Computed values

According to r2SCAN+rVV10, Ta4 cluster on Pt(111) (remark: this method missed its lab check; reactions weren't searched for, so a lower one may exist) has a relative energy of the surface-bond-cleaving geometry versus the lowest-lying intact geometry of -3.57 eV.

According to DFT-r2SCAN, an H on metal at interstitial H (charge -1) in non-crystalline Ga-Zn oxide of metal composition Ga:Zn = 1:1 (remark: such values missed their lab check, which had only other elements; a learned potential made the glass; some sites aren't minima in HSE06; some sites include a lasting rearrangement of the glass; most sites probably have a lower form) has a site-averaged ²H NMR quadrupolar coupling magnitude C_Q (34 sites) of 0.063 MHz, a ²H nuclear quadrupole coupling constant C_Q (absolute value, minimum over 34 sites) of 0.034 MHz, a maximum magnitude of the ²H quadrupolar coupling constant C_Q over 34 sites of 0.093 MHz, a standard deviation (1σ) of the magnitude of the ²H quadrupolar coupling constant C_Q over 34 sites of 0.017 MHz, a mean abs(C_Q) of ²H over 3 sites coordinated by 1 Ga of 0.074 MHz and a ²H quadrupole coupling constant magnitude C_Q averaged over the 9 sites where the ²H bonds to 1 Ga and 1 Zn of 0.069 MHz.

At the r2SCAN+rVV10 level, the band of the N-C stretch of CH2 bonded to C and N (mixed with the N-C stretch of CH3 bonded to N; the higher in wavenumber of 2 such; one mode per cell) at the reacting site after the step Ge-H* + Hf(NEtMe)4 → Ge-NEtMe* + HfH(NEtMe)3 on Ge(100)-(2×1), with one H on each dimer atom (1.3 nm² cell) (remark: not checked against measurements; the product may have lower forms) shows an IR band intensity per simulation cell (electric field along the surface normal) of 0.9 km/mol.

At the rev-vdW-DF2 level, Ru(CO)4 adsorbed on the CO-precovered Al-terminated RuAl(100) surface (7.4 CO/nm²) (A = 1.07 nm²) (remark: an adsorbed state may be short-lived) shows an adsorbate net charge from Bader charge analysis of -1.62 e, a ΔΦ_ads of 0.74 eV and an ω_max of the adsorbate (harmonic) of 2002 1/cm.

At the transition-state theory on PBEsol with r2SCAN+rVV10's prefactor level, a single Au atom adsorbed on the Ir(111) surface at a biaxial tensile strain of 1.5% (remark: not checked against measurements) shows a per-path rate constant for hopping in the lowest-barrier direction at 25 °C of 9.4e+08 s⁻¹, a per-path rate constant for hopping in the lowest-barrier direction at 100 °C of 4e+09 s⁻¹, a per-path rate constant for hopping in the lowest-barrier direction at 250 °C of 2.1e+10 s⁻¹ and a per-path rate constant for hopping in the lowest-barrier direction at 400 °C of 5.2e+10 s⁻¹.

According to r2SCAN+rVV10, a 6-atom Pd cluster on Rh(111) (lowest form found, unreacted with the surface) (remark: this method missed its lab check; a larger cell may hold a lower, longer shape; the program warned about an electronic state; the slab's magnetism may be an artefact) has an average adatom–adatom binding energy per atom of the cluster, isolated-adatom reference (positive = attractive) of 0.45 eV, an energy required to detach a single atom from the cluster onto the bare surface as an isolated adatom of 0.73 eV, an Eb/n relative to isolated gas-phase atoms (positive = bound) of 4.16 eV, a ΔE of fission into supported clusters of size 4 and 2 of 1.08 eV and a ΔE of fission into supported clusters of size 3 and 3 of 1.11 eV.

At the r2SCAN on HSE06 geometries level, hydrogen at an interstitial site paired with an oxygen-on-nitrogen substitution in c-boron nitride (charge +1, spin 1/2, about C3v symmetry, nucleus: O with 1 H at 1.14 Å and 3 B at 1.58 Å, part of the defect, 1.14 Å from the atom with the most spin) (remark: this charge is never the stable one; in a test radical the isotropic part was over 25% off the all-electron value) shows an isotropic ¹⁷O HFCC of -182 MHz and an electron–nuclear dipolar coupling constant T for ¹⁷O (A∥ = A_iso + 2T) of -42.8 MHz.

According to r2SCAN ΔSCF, Si on Al's site next to a vacancy of Al in zinc-blende AlAs (F-43m) (charge -2, atom: Si with 4 As at 2.33 to 2.42 Å, part of the defect) (remark: such values missed their lab check; one k-point can split like atoms by about 0.3 eV; the frozen core may make Si's shifts 10 to 20% too large) has an initial-state term of ΔEB(Si 2p) (reference: Si on the Al site, defect charge +1) of -1.11 eV.

At the optB88-vdW//rev-vdW-DF2 level, the reaction Ti(C6H6)2* → Ti(cyclo[CCHCHCHCHCH])(C6H6)* + H* on Si-terminated C54-TiSi2(111) precovered with 5.5 I per nm² (1.82 nm² cell) (remark: the same calculation in rev-vdW-DF2 missed its lab check on clean surfaces' barriers; the barrier may be too low, as DFT didn't follow the whole path; any barrier to entering the layer is left out) shows a transition-state level on the energy profile, with the gas-phase reactant as zero of -0.50 eV.

According to DFT-r2SCAN, NiAl (Pm-3m) (in tension along [221], other stresses relaxed) (remark: past the first instability in r2SCAN) has an ε_trans along [1-10] at ε_axial = +10% of 0.2 %, an ε_trans along [1-10] at ε_axial = +12.5% of 0.2 %, an ε_trans along [1-10] at ε_axial = +15% of 0.1 %, an ε_trans along [1-10] at ε_axial = +17.5% of 0.0 %, an ε_trans along [1-10] at ε_axial = +20% of -0.1 % and an ε_trans along [1-10] at ε_axial = +22.5% of -0.2 %.

According to DFT-r2SCAN, layered hexagonal (held flat) Al0.67Sc0.33N with Ca on 2.08% of the cation sites and Si on 2.08% of the cation sites (stress-free, one quasi-random Al30Sc16SiCaN48 cell) (remark: not checked against measurements) has a lattice constant a of 3.449 Å and a c-axis length of 4.287 Å.

At the TASK level, a V_O–S pair near the amorphous Al2O3/β-Ga2O3(-201) heterointerface (1.1 Å into the a-Al2O3 from interface 1) (remark: one site in one model; one charge is only metastable; the glass itself may hold the carrier; includes a wider rearrangement of the stack; the same calculation in HSE06 missed its lab check) shows a (+3/+2) CTL referenced to the VBM of β-Ga2O3 of 0.14 eV.

At the PBEsol on HSE06 geometries level, an antimony-on-tin substitution paired with a nitrogen-on-oxygen substitution in rutile tin dioxide (charge +1, spin 1/2, about Cs symmetry, nucleus: Sn with 5 O at 2.04 to 2.13 Å and 1 N at 2.14 Å, 2.14 Å from the atom with the most spin) shows a net unpaired spin inside the atomic Voronoi polyhedron of -0.005 electrons.

At the HSE06 on r2SCAN geometries level, an O atom (bonded to 3 In and 1 Ga; 3.07 Å from the defect) at an O vacancy (charge +2; the missing O was bonded to 1 In and 2 Ga; nearest metals Ga at 1.9 Å, Ga at 2.1 Å, In at 2.4 Å, In at 3.4 Å and In at 3.6 Å) in non-crystalline In-Ga oxide of metal composition In:Ga = 1:1 (remark: such values missed their lab check; a learned potential made the glass; the sign means little, as η is near 1) shows a ¹⁷O quadrupole coupling constant (C_Q) of 2.68 MHz.

According to rev-vdW-DF2, a layer of atomic N on the Cu(100) surface (10.2 N atoms/nm²) (remark: this method missed its lab check on pure metals; metastable, as a structure with two adatoms bonded lies lower) has a per-N average adsorption energy relative to gaseous NH3 minus 3/2 gaseous H2, negative if exothermic of 1.94 eV.

At the r2SCAN+rVV10 on r2SCAN geometries level, an added Ni atom in a-ZrSiO4 (ensemble mean over amorphous models, lowest-energy site in each) (remark: not checked against measurements; a learned potential made the glass; charge or spin leaves the guest in some cells; an electronic state is unsure; inside a band) shows an E(3+/2+) - E_VBM of -0.04 eV.